First-principles data

Q: What does binary-encounter-Bethe (BEB) theory on G0W0 levels//ωB97X-D3(BJ) give for gaseous MoSCl2 (name: dichlorosulfidomolybdenum) (remark: not checked against measurements)?
A: The Maxwellian electron-impact ionization rate coefficient at Te = 2 eV is 4.3e-16 m³/s, the Maxwellian electron-impact ionization rate coefficient at Te = 3 eV is 3.7e-15 m³/s, the Maxwellian electron-impact ionization rate coefficient at Te = 5 eV is 2.4e-14 m³/s and the Maxwellian electron-impact ionization rate coefficient at Te = 10 eV is 1.2e-13 m³/s.

Q: What does ωB97M-V/SMD//B3LYP-D4 give for the second intermediate in the aqueous cleavage of the Ge-O bond of GeF3-OSi(OH)3 (a cluster model of a silicate of Ge) by acid hydrolysis with H3O⁺ (3 further explicit waters, etchant at 1 mol/L, associative path; at this point: adduct)?
A: The WBI of the Ge–O bond to the leaving group is 0.63, the IAO charge on the central Ge atom is 1.85 e and the IAO-derived partial atomic charge on the O being displaced is -1.00 e.

Q: What does r2SCAN+rVV10 give for the reaction O-H* + Sn(iPr)(NMe2)3 → O-Sn(iPr)(NMe2)2* + HNMe2 (first ligand exchange) on InGaZnO₄ (amorphous, OH coverage 6.9 nm⁻²) (in-plane supercell area of 1.16 nm²) (remark: one patch of a glass that a learned potential made)?
A: The shift in the cell's dipole toward the vacuum after the step and purge of any gaseous product, referenced to the pre-step surface is 0.55 e Å.

Task: estimate the PBEsol on HSE06 geometries result for the complex formed by an indium atom occupying a hafnium lattice site and a scandium atom occupying a hafnium lattice site (InHf–ScHf) in m-hafnium oxide (charge -1, spin 1/2, about C1 symmetry, nucleus: O with 2 Hf at 2.05 to 2.07 Å and 1 Sc at 2.15 Å, 2.4 Å from the atom with the most spin) (remark: a lower, rearranged state exists).
Answer: isotropic hyperfine parameter a for ¹⁷O -27.9 MHz, ¹⁷O anisotropic hfi parameter (A∥ − a)/2 -38.5 MHz, ¹⁷O nuclear quadrupole coupling e²Qq/h -3.94 MHz and site spin magnetisation (Voronoi-cell integration) 0.250 electrons

Q: What does transition-state theory on rev-vdW-DF2//r2SCAN+rVV10 give for the reaction O-WCl5* + H2O → O-WCl4(OH)* + HCl (co-reactant's ligand exchange; following O-H* + WCl6 → O-WCl5* + HCl; the grafted W is bonded to one O of the surface) on α-cristobalite SiO₂(101) with a single-silanol surface concentration of 4.9 × 10¹⁴ cm⁻² (in-plane supercell area of 1.63 nm²) (remark: r2SCAN+rVV10 missed its lab check on barriers)?
A: The log10 of the first-order rate constant in s⁻¹ for barrier crossing from the adsorbed state at 300 °C is 1.7 and the log10 of the first-order rate constant in s⁻¹ for barrier crossing from the adsorbed state at 400 °C is 3.3.

Q: What does r2SCAN on HSE06 geometries give for the complex formed by a substitutional aluminum atom and a substitutional tin atom (AlC–SnC) in cubic diamond (carbon) (charge 0, spin 1/2, about Cs symmetry, nucleus: C with 3 C at 1.47 to 1.53 Å and 1 Al at 1.81 Å, 2.21 Å from the atom with the most spin) (remark: in a test radical the isotropic part was over 25% off the all-electron value)?
A: The A_iso(¹³C) is 132 MHz and the ¹³C anisotropic hyperfine parameter b (A∥ = a + 2b) is 43.2 MHz.

Q: What does HSE06 give for the complex formed by a calcium atom occupying an aluminum lattice site and copper at an interstitial site (Ca_Al–Cuᵢ) in alpha-alumina (charge +1, spin 1/2, about C1 symmetry, nucleus: O with 4 Al at 1.93 to 2.10 Å and 1 Cu at 2.02 Å, 2.02 Å from the atom with the most spin)?
A: The ¹⁷O A-tensor eigenvalue of smallest magnitude is -5.85 MHz, the principal component of A(¹⁷O) with the second-largest magnitude is -5.98 MHz, the largest-magnitude principal value of the ¹⁷O hyperfine tensor is -25.8 MHz and the core contribution to the ¹⁷O Fermi contact term is 4.60 MHz.

Q: What does rev-vdW-DF2 give for the band of the antisymmetric N-H stretch of NH2 bonded to Si (one mode per cell) at the reacting site after the step N-H* + Hf(NMe2)4 → N-Hf(NMe2)3* + HNMe2 on (101̄0) surface of β-Si₃N₄ bearing 4.5 NH₂ and 4.5 NH per square nanometer (in-plane cell area of 1.3 nm²) (remark: not checked against measurements; the product may have lower forms)?
A: The out-of-plane IR intensity per cell is 0.4 km/mol.

Q: What does PBEsol ΔSCF on HSE06 geometries give for a Zn atom (bonded to 3 O at 1.92 to 2.04 Å and 1 S at 2.26 Å; bonded to the added S; 1.6 Å into the amorphous InGaZn4O7 from the interface) at an O vacancy with added S (charge 0; 0.1 Å into the amorphous Al2O3 from the interface) in a stack of all-amorphous Al₂O₃-on-InGaZn₄O₇ stack (remark: atoms' shifts narrowly missed their lab check; one small model of the interface; includes a wider rearrangement of the stack)?
A: The Zn 2p chemical shift from the average binding energy in the bulk-like region of the amorphous InGaZn₄O₇ in the absence of the defect is 0.31 eV, the initial-state (IS) core-level shift ΔEIS of Zn 2p, with the mean binding energy inside the defect-free amorphous InGaZn₄O₇ taken as zero is 0.49 eV and the screening contribution to the Zn 2p binding-energy shift with respect to the average inside the a-InGaZn₄O₇ without the defect is -0.18 eV.

Q: What does optB88-vdW//rev-vdW-DF2 give for the reaction HI* + O* → OH* + I* on Al/Cu-terminated η2-CuAl(001) (axes b < c < a) (remark: the same calculation in rev-vdW-DF2 missed its lab check)?
A: The activation barrier with respect to the separately adsorbed reactants is 0.36 eV.

Task: estimate the PBEsol on r2SCAN geometries result for osmium hopping between interstitial positions in Nb₄N₃ in I4/mmm, No. 139 (remark: not checked against measurements).
Answer: activation energy for migration within the (001) plane 2.91 eV, upper limit on the migration energy for diffusion in all three dimensions 3.77 eV and formation energy of the highest transition state for Os migration, referenced to bulk Os 9.27 eV

Q: What does r2SCAN ΔSCF give for an amorphous mixed oxide of indium, gallium and zinc in the atomic proportions 2:1:2 (no defects introduced) (remark: such values missed their lab check; a learned potential made the glass)?
A: The maximum over 7 quenched samples of the change in the average O 1s minus In 3d binding-energy separation relative to crystalline In₂O₃ is 0.15 eV, the 1 × standard deviation of the change in the average binding-energy difference, O 1s minus In 3d, over 7 melt-quenched models is 0.05 eV, the ensemble-mean change over 7 quenched samples in the average O 1s minus Zn 2p binding-energy separation relative to crystalline ZnO is -0.40 eV, the shift in mean EB(O 1s) − EB(Zn 2p) with respect to crystalline ZnO, lowest of 7 quenched samples is -0.49 eV, the maximum over 7 quenched samples of the change in the average O 1s minus Zn 2p binding-energy separation relative to crystalline ZnO is -0.32 eV and the 1 × standard deviation of the change in the average binding-energy difference, O 1s minus Zn 2p, over 7 melt-quenched models is 0.06 eV.

Task: estimate the PBEsol on r2SCAN geometries result for Rh migration by the vacancy mechanism in Mo2C in Pbcn (on Mo's site, paired with a vacancy of Mo, axes a < c < b, rich limits set by the pure elements or spontaneous vacancies, ignoring other compounds) (remark: the same calculation in r2SCAN missed its lab check; diffusion in real samples may be far faster).
Answer: Ea for diffusion, equilibrium cv, Mo-rich 5.39 eV and Ea for diffusion, equilibrium cv, C-rich 5.09 eV

Task: estimate the PBEsol on HSE06 geometries result for the complex formed by a tin atom occupying a gallium lattice site and the gallium vacancy (SnGa–VGa) in α-gallium nitride (charge +1, spin 3/2, about Cs symmetry, nucleus: Ga with 4 N at 1.93 to 1.95 Å, 1.93 Å from the atom with the most spin, mean of 2 alike, the higher in isotropic coupling's size of 2 such) (remark: the ground state is unsure).
Answer: ⁶⁹Ga quadrupole coupling constant 8.79 MHz and site spin magnetisation (Voronoi-cell integration) -0.002 electrons

Q: What does HSE06+D3(BJ) give for an O vacancy near the interface of amorphous Al2O3 on monolayer MoS2 (3.7 Å into the amorphous Al2O3 from interface 1, at a site bonded to 3 Al) (remark: one site in one model; one charge is only metastable; not converged with the cell's size; this method missed its lab check; includes rebonding)?
A: The vertical level for charge 0 → +1 above the VBM of monolayer MoS₂ is 0.51 eV, the ionic relaxation energy in charge state +1 after a vertical transition from charge state 0 is 1.99 eV and the mass-weighted displacement ΔQ between charge states +1 and 0 is 8.8 amu^½ Å.

Task: estimate the harmonic transition-state theory on rev-vdW-DF2 result for the reaction Rh(CH2CHCHCH2)(Cp)* → Rh(CH2CHCHCH2)* + (Cp)* on Rh(211) precovered with 7.9 NH per nm² (in-plane cell area 1.78 nm²) (remark: this method missed its lab check on clean surfaces' barriers; may be too fast, as any rise to the separated fragments isn't counted).
Answer: log10 of the forward rate constant in s⁻¹ at 200 °C 8.2, log10 of the forward rate constant in s⁻¹ at 300 °C 8.9, log10 of the forward rate constant in s⁻¹ at 400 °C 9.4 and log₁₀ of the reaction probability per gas-surface collision at 300 °C, without blocking by the layer -0.7

Q: What does r2SCAN+rVV10 give for RuCp2/Cu(100) (clean surface) (molecularly adsorbed at 0.99 per nm²) (remark: partly dissociated, with a bond stretched by over 18%)?
A: The Q_Bader(adsorbate), net is -0.39 e and the adsorption-induced work function change is -1.21 eV.

Q: What does rev-vdW-DF2 give for CH₃OH* → CH₂OH* + H* on Mo(110) precovered with 4.5 N(CH₃)₂/nm² (in-plane cell area 1.12 nm²) (remark: this method missed its lab check on clean surfaces' barriers; the layer rearranges into a higher form than its reference, and a lower one may exist)?
A: The energy barrier for the surface reaction from the adsorbed initial state is 0.67 eV, the activation barrier for the back reaction starting from separately adsorbed products is 1.10 eV and the Ea,app (from the gas-phase reactant) is 0.37 eV.

Q: What does DD-r2SCAN give for a fluorine atom occupying an oxygen lattice site (FO) in cubic yttrium oxide in Ia3̄, No. 206 (net magnetization 1 μB (q = 0), 0 μB (q = -1), metastable geometry for q = 0) (remark: it has rearranged away from the named sites; such barriers missed their lab check, and real ones can be far lower)?
A: The height of the crossing point above the initial-state minimum in the configuration coordinate diagram, electron capture at q = 0 is 0.09 eV and the Marcus barrier for electron capture in charge state 0 is 0.08 eV.

Task: estimate the HSE06 result for interstitial C near the interface of nitrided SiO2 on the polar faces of 4H-SiC (2.2 Å into the amorphous SiO2 from interface 2, the C face, (000-1), of 4H-SiC against nitrided SiO2, bonded to 1 O + 1 Si at charge +2, bonded to 1 O + 2 Si at charge -2) (remark: one site in one model; a metastable level; includes a wider rearrangement of the stack; not converged with the cell's size; this method missed its lab check).
Answer: Fermi level above the 4H-SiC VBM at which charge states +2 and +1 have equal formation energy 1.53 eV, EC − E(+2/+1) for 4H-SiC 1.60 eV, ε(+2/+1) − E_VBM, a-SiO₂ 3.82 eV and (+2/+1) charge transition level below the CBM of amorphous SiO₂ 3.65 eV

Q: What does ωB97M-V//r2SCAN+rVV10 give for the reaction La(tfac)3* → La vacancy + La(tfac)3(g) (tfac = trifluoroacetylacetonate) at a top La atom (originally bonded to 8 Cl) on (101̄0) surface of LaCl₃ (surface area of 1.96 nm² per cell) (remark: not checked against measurements)?
A: The etch product desorption energy is 4.63 eV.

Task: estimate the r2SCAN result for cleavage along a (001) plane doped with Ni at Mo sites in molybdenum disilicide (MoSi₂) in I4/mmm, No. 139 (C11b structure, 2.44 Ni per nm² or 1 per 4 primitive cells of the plane, charge-neutral cell, cleaved between atomic planes 1.33 Å apart, Si-terminated on both sides).
Answer: decohesion stress at 0.25 Å opening without atomic relaxation 25.4 GPa, decohesion stress at 0.45 Å opening without atomic relaxation 31.5 GPa, decohesion stress at 0.54 Å opening without atomic relaxation 32.0 GPa, decohesion stress at 0.65 Å opening without atomic relaxation 31.3 GPa, decohesion stress at 0.9 Å opening without atomic relaxation 27.0 GPa and decohesion stress at 1.4 Å opening without atomic relaxation 14.5 GPa

Task: estimate the RPBE//rev-vdW-DF2 result for the reaction NH3* + I* → NH2* + HI* on Si-terminated HfSi(210) (axes b < c < a) (remark: a lower minimum lies just before the saddle).
Answer: activation barrier with respect to the separately adsorbed reactants 1.79 eV

Task: estimate the transition-state theory on rev-vdW-DF2 with r2SCAN+rVV10's prefactor result for a single Nb atom adsorbed on monolayer MoSe₂ (remark: the same calculation in r2SCAN+rVV10 missed its lab check on barriers; a closer site of lower spin may have been missed).
Answer: hop frequency per pathway in the easiest direction at 25 °C 57 s⁻¹, hop frequency per pathway in the easiest direction at 100 °C 9600 s⁻¹, hop frequency per pathway in the easiest direction at 250 °C 3.3e+06 s⁻¹ and hop frequency per pathway in the easiest direction at 400 °C 8.5e+07 s⁻¹

Task: estimate the r2SCAN result for the complex formed by a phosphorus atom occupying a silicon lattice site and hydrogen at an interstitial site (P_Si–Hᵢ) in zircon (ZrSiO₄) (in the q = 0 charge state).
Answer: Zr Bader charge (one atom, 3.2 Å from the defect center) 2.74 e, Zr Bader charge (one atom, 3.5 Å from the defect center) 2.74 e, O Bader charge (mean of 2 atoms, 3.7 Å from defect centre) -1.48 e, O Bader charge (one atom, 3.8 Å from the defect center) -1.48 e, O Bader charge (one atom, 4.0 Å from the defect center) -1.48 e and Zr Bader charge (one atom, 4.5 Å from the defect center) 2.75 e

Task: estimate the ωB97M-V/SMD//B3LYP-D4 result for the aqueous-phase oxidation of GeH₂(SiH₃)-SiH₃ (a model cluster for SiGe) with H₂O₂ at the Ge-Si bond (concerted (one-step) oxidation with 1 M etchant and no further explicit water molecules) (remark: this method missed its lab check; ωB97M-V's barriers for Ge and SiGe are far above those from measured etch rates).
Answer: gas-phase electronic contribution to ΔG‡ at 25 °C 173.1 kJ/mol, continuum solvation component of the Gibbs free energy barrier at 25 °C -58.2 kJ/mol, vibrational zero-point term in the activation Gibbs energy at T = 25 °C 6.1 kJ/mol, thermal correction to ΔH‡ at 25 °C (ZPE not included) -0.1 kJ/mol and −TΔS‡ at 25 °C 38.1 kJ/mol

Q: What does r2SCAN give for a Zn atom (bonded to 4 O; 3.78 Å from the defect) at interstitial H (charge -1; as H on metal; nearest metals Ga at 1.6 Å, Ga at 3.3 Å, Ga at 3.4 Å, Ga at 3.5 Å and Ga at 3.5 Å) in non-crystalline Ga-Zn oxide of metal composition Ga:Zn = 2:1 (remark: not checked against measurements; a learned potential made the glass; usually not the lowest form at this charge; without the cell's charged background, about 0.2 eV higher per unit of positive charge; with the core hole its sign may differ)?
A: The Zn 1s binding energy shift without final-state effects, relative to the Zn average in the defect-free film is 0.17 eV and the Zn 1s binding energy shift in the initial-state approximation, relative to the same atom without the defect is 0.04 eV.

Q: What does r2SCAN on r2SCAN+rVV10 geometries give for the adsorbed product of the step O-Ga(NMe2)2* + H2O → O-Ga(NMe2)(OH)* + HNMe2 (earlier: Ga(NMe2)3 monomer binds at O-H and loses NMe2 as HNMe2) on hydroxylated (0001) surface of wurtzite ZnO with 5.6 bridging OH groups per nm² (at a coverage of 0.92/nm²) (remark: the slab has an unscreened polarization field; the product may have lower forms)?
A: The ΔE_vac (adsorbate-covered minus adsorbate-free surface) is 1.46 eV.

Task: estimate the LAK ΔSCF on r2SCAN geometries result for an O atom (of a hydroxyl; neighbours Ga at 1.96 Å (which has 6 O), Zn at 2.07 Å (4 O); H at 0.970 Å; 0.97 Å from the defect) at interstitial H (charge -1; as a hydroxyl; nearest metals Ga at 2.4 Å, Ga at 2.6 Å, Zn at 2.6 Å, Zn at 2.8 Å and Zn at 3.0 Å) in non-crystalline Ga-Zn oxide of metal composition Ga:Zn = 1:2 (remark: a learned potential made the glass; metals trap two of the electrons, and in HSE06 such forms are almost never as stable as charge +1; without the cell's charged background, about 0.2 eV higher per unit of positive charge).
Answer: O 1s chemical shift in binding energy, referenced to the average of all O sites in the defect-free film 1.27 eV

Q: What does RPBE on r2SCAN+rVV10 geometries give for a shorted capacitor of wurtzite Ga0.67Sc0.33N (0001) between N-ended VN(111) electrodes (8 cation planes thick, ordered alloy with zigzag chains of the rarer cation, rock-salt VN strained to fit the film, abrupt single-domain model) (remark: the same calculation in HSE06 missed its lab check; an electrode reconstructed)?
A: The electron Schottky barrier height with polarization pointing away from the interface is 2.41 eV, the electron SBH at the interface on the head side of the polarization vector is 2.06 eV, the Φp (P pointing away from the interface) is 0.74 eV and the Φp (P pointing toward the interface) is 1.09 eV.

Task: estimate the r2SCAN+rVV10 result for the band of the Hf-Cl stretch of Cl bonded to Hf (mixed with the In-O stretch of O bonded to Hf and two In; the higher in wavenumber of 2 such; one mode per cell) at the reacting site after the step HfCl4 → HfCl3* + Cl* on bare cubic bixbyite In₂O₃(111) (in-plane cell area of 1.8 nm²) (remark: the product may have lower forms).
Answer: ⟨d⟩ of the stretching bonds 2.316 angstrom, Cartesian IFC between the bonded atoms in the bond direction 15.0 eV/Å² and fraction of the band's vibrational character from the assigned motion 64 %

Q: What does transition-state theory on r2SCAN+rVV10 give for the etch step CHF3(g) → CF (on 3 Ta) + F (on 1 Ta) + F (on 3 Ta) + H (on 1 Ta), where that H hasn't left its own atom, but only leans on the surface (CHF3 breaking its C-F bond) on Ta-terminated θ-TaN(0001) slab, bare (surface area of 0.89 nm² per cell) (remark: not checked against measurements; a structure isn't fully relaxed; the surface is metastable, as it has a lower form)?
A: The log10 of the first-order rate constant in s⁻¹ for reaction of the adsorbed reactant at 25 °C is 2.8, the log10 of the first-order rate constant in s⁻¹ for reaction of the adsorbed reactant at 250 °C is 7.1 and the log10 of the first-order rate constant in s⁻¹ for reaction of the adsorbed reactant at 600 °C is 9.5.